Calculated properties

At the HSEsol level, a (100)-oriented IrHfGe surface (space group Pnma) (film 12.9 angstroms in thickness) shows a DOS within ~0.2 eV of E$_{F}$ of 0.242 states/eV per atom.